DFT results

HSE06+D3 run on cubic Ca2Si finished: theoretical smallest valence-to-conduction band separation at the same k-point = 0.99 eV, density = 2.05 g/cm3; vs measured: Ca2Si (Pnma): band gap 0.9 eV (298 K), density 2.12 g/cm³ (X-ray density)
r2SCAN+U run on CaCoTc2O6 (R3, #146) finished: density = 5.55 g/cm3, E_hull (compound itself excluded from the hull) = 67 meV/atom
r2SCAN+rVV10 run on CsMgAs (P4/nmm, #129) finished: density = 4.25 g/cm3, energy of cohesion = 2.74 eV atom⁻¹
HSE run on TlCrS2 (R3m, #160) finished: theoretical energy gap = 0.4 eV
r²SCAN run on Li5OCl3 (P4/mmm) finished: density = 2.06 g/cm3, E_hull (compound itself excluded from the hull) = 14 meV/atom, energy of cohesion = 3.65 eV atom⁻¹
r²SCAN run on LiLaTi2O6 (R3, #146) finished: density = 4.39 g/cm3, E_hull (compound itself excluded from the hull) = 46 meV/atom, energy of cohesion = 6.51 eV atom⁻¹
r2SCAN+U run on alpha-FeF3 finished: max. AM spin splitting = 0.14 eV, altermagnetic (AM) stabilisation energy ΔE = min(E_non-AM) − min(EAM) = 41.4 meV per magnetic atom
r²SCAN run on LaYCo4 (R3m, #160) finished: magnetization M = 0.0 μB per atom
r²SCAN run on LiMn6Ga2Sn4 (P6/mmm) finished: magnetization M = 0.0 μB per atom
PBE+U run on AgNiF3 (Pm-3m, #221) finished: average volume per atom = 13 Å3/atom
r2SCAN+U run on α-Sr2CrO4 finished: magnetization M = 0.0 μB per atom
GGA-PBE run on Cs2KMnF6 (I4/mmm, #139) finished: density = 4.03 g/cm3, E_hull (compound itself excluded from the hull) = -8 meV/atom, energy of cohesion = 4.04 eV atom⁻¹; vs measured: density 4.24 g/cm³ (powder, pycnometry)
r2SCAN+U run on KCoO2 (I-42d, #122), gap: own, wavelength: 589, thickness: 500 finished: optical birefringence at 589 nm = 0.082
r²SCAN run on MnAg5O2 (R-3m, #166) finished: density = 8.83 g/cm3, E_hull (compound itself excluded from the hull) = 39 meV/atom, energy of cohesion = 3.62 eV atom⁻¹, total DOS at the Fermi energy = 0.34 per eV per atom
r2SCAN+rVV10 run on NaTlCl2 (Fd-3m, #227) finished: E_form = -1.6 eV atom⁻¹
r²SCAN run on AlReO4 (P2/c, #13) finished: B0 = 260 GPa